DFT results

baddeleyite-type HfO2, Nb_Hf-Sc_Hf, charge +1, spin 1/2, about C1 symmetry, nucleus: Hf with 7 O at 2.05 to 2.23 Å, 2.23 Å from the atom with the most spin / r2SCAN on HSE06 geometries (remark: the isotropic part lacks core polarization) / isotropic component of the ¹⁷⁷Hf hyperfine tensor: -15.2 MHz / ¹⁷⁷Hf anisotropic hyperfine parameter b (A∥ = a + 2b): -0.51 MHz